First-principles data

LaTiTaO6 (Pna21, #33) by r2SCAN meta-GGA → electron DOS effective mass 3.2 m_0, effective conduction band density of states (300 K) 1.4e+20 cm⁻³, energy distance from the lowest conduction band to the next 0.00 eV, hole effective mass 3.8 m_0, hole density-of-states effective mass 6.8 m_0, effective density of states for holes at room temperature 4.5e+20 cm⁻³
Li3NiMn3O8 (P-1, #2) by r2SCAN+U → electron DOS effective mass 0.78 m_0, effective conduction band density of states (300 K) 1.7e+19 cm⁻³, separation between the lowest conduction band and the next one of the same spin 0.62 eV, energy separation to the opposite-spin conduction band minimum 0.83 eV, hole effective mass 1.6 m_0, hole density-of-states effective mass 1.2 m_0